First-principles data

BaCa3Al8 (P3m1) by rev-vdW-DF2 => density of states within about 0.4 eV of the Fermi level 0.469 states/eV per atom
ZrTaMn2 (Cmmm) by r²SCAN => density of states within about 0.4 eV of the Fermi level 0.729 states/eV per atom, spin polarisation near the Fermi level -50.92 %, highest zone-centre vibration of the computed cell 273.2 cm⁻¹, largest spin moment on one atom 0.555 μB
Fe$_8$B$_3$C (P422, No. 89) by OFR2 => density of states within about 0.4 eV of the Fermi level 0.651 states/eV per atom, spin polarisation near the Fermi level -26.25 %, largest spin moment on one atom 2.084 μB
Pb$_3$La$_6$O$_2$ (I4/mmm, No. 139), on the lattice of La6Sn3O2 by DFT-LDA => density of states within about 0.4 eV of the Fermi level 0.590 states/eV per atom
PtHf (P4/nmm, No. 129) by AM05 => density of states within about 0.4 eV of the Fermi level 0.805 states/eV per atom
Zn$_6$AuAg$_2$Hf$_3$ (Immm, No. 71) by DFT-LDA => density of states within about 0.4 eV of the Fermi level 0.420 states/eV per atom
AuTa$_4$ (I4/m, No. 87) by WC => density of states within about 0.4 eV of the Fermi level 0.875 states/eV per atom
VMoN$_2$ (P$\bar{6}$, No. 174) by rev-vdW-DF2 => density of states within about 0.4 eV of the Fermi level 0.458 states/eV per atom
Sc2MnFeAu8 (I4/mmm) by HSE => density of states within about 0.4 eV of the Fermi level 0.299 states/eV per atom, spin polarisation near the Fermi level 0.33 %, largest spin moment on one atom 4.541 μB, energy of mixing from ScMnAu4 and ScFeAu4 in the P4/mmm structure -12.78 meV/atom
AuPd$_2$Lu (C2/m, No. 12) by MS-B86bl => density of states within about 0.4 eV of the Fermi level 0.202 states/eV per atom
PbZnAsSb (Cc, No. 9) by vdW-DF-C09 => density of states within about 0.4 eV of the Fermi level 0.161 states/eV per atom
Pt$_8$Zr (I4/mmm, No. 139) by GGA-PBEsol => density of states within about 0.4 eV of the Fermi level 0.831 states/eV per atom